* Pt₂WS₆, nanosheet: DFT-r2SCAN work function 5.08 eV
* SnTiSe₄, nanosheet: rSCAN work function 6.00 eV
* Ga2SeTe2, sheet: DFT (LDA) work function 5.26 eV
* HfNbSe4, sheet, +1% uniaxial strain in its plane, at right angles to a shortest lattice vector: SCAN work function 5.07 eV
* CoC₂N₂S₂, nanosheet: DFT-PBE work function 4.43 eV
* WVSe₄, nanosheet, biaxial strain ε_∥ = +4%: vdW-DF-cx work function 5.60 eV
* NbHfSeSTe₂, nanosheet, in-plane uniaxial ε = +1.2%, ⊥ shortest lattice translation: DFT-PBEsol work function 4.76 eV
* TiZrTe₄, nanosheet, biaxial strain ε_∥ = +3%: DFT (LDA) work function 5.18 eV
* Hf4S3Te3Se2, sheet, -1% biaxial strain in its plane: WC (remark: doubtful) work function 5.09 eV
* Nb₂SSe₃, nanosheet, lattice fixed to that of Mo₂SSe₃: DFT-PBEsol (remark: doubtful) work function 5.45 eV
* CrSe₂, nanosheet, uniaxial strain of +4% in the sheet plane, transverse to the shortest primitive vector, no Poisson relaxation: DFT (LDA) work function 5.79 eV
* TiSe₂, nanosheet: DFT-r2SCAN work function 5.43 eV
* GaNaSSe, nanosheet: PBEsol+D3(BJ) (remark: doubtful) work function 6.36 eV
* ReMo₂S₅Se, nanosheet, ε_xx = +2%, other strain components zero, x ∥ shortest lattice vector: DFT-PBE (remark: doubtful) work function 4.49 eV
* TiHf₂Se₃Te₃, nanosheet, biaxial strain ε_∥ = +0.5%: DFT-PBE work function 4.94 eV
* MoNbTe₄, nanosheet, biaxial strain ε_∥ = +0.5%: DFT-r2SCAN work function 5.01 eV
* GeBiSbSe₄, nanosheet: AM05 (remark: doubtful) work function 5.57 eV
* SnSeTe, nanosheet, biaxial strain ε_∥ = +1.2%: DFT-PBEsol (remark: doubtful) work function 5.08 eV
* Sn₃CuO₄, nanosheet, uniaxial strain of +6% in the sheet plane, transverse to the shortest primitive vector, no Poisson relaxation: DFT-PBEsol (remark: doubtful) work function 4.93 eV
* TiSeTe, nanosheet: DFT-PBEsol work function 5.22 eV
* NbSSe, nanosheet: DFT-PBE (remark: doubtful) work function 5.86 eV
* GaLiSSe, nanosheet: DFT-HSE06 (remark: doubtful: this k-mesh is coarse for a metal) work function 6.09 eV
* LaI2, sheet: DFT-PBEsol work function 3.88 eV
* Fe₂STe, nanosheet, uniaxial strain of +4.8% in the sheet plane, transverse to the shortest primitive vector, no Poisson relaxation: WC (remark: doubtful) work function 4.35 eV
* SnHfSe₄, nanosheet: DFT-PBE work function 5.87 eV
* NbHfTe₄, nanosheet: WC work function 4.63 eV
* AlPd₄RuI₂, nanosheet, biaxial strain ε_∥ = +2%: DFT-PBE work function 4.80 eV
* HfVS₂Se₂, nanosheet: PW91 work function 5.71 eV
* Si, sheet: DFT-PBE work function 4.60 eV
* TiZrS₂Se₂, nanosheet, in-plane uniaxial ε = +2%, ⊥ shortest lattice translation: DFT-PBEsol work function 5.51 eV
* SnHfSe₂Te₂, nanosheet, biaxial strain ε_∥ = -0.5%: DFT-PBEsol (remark: doubtful) work function 5.29 eV
* FeBr₂, nanosheet: DFT-PBE work function 5.20 eV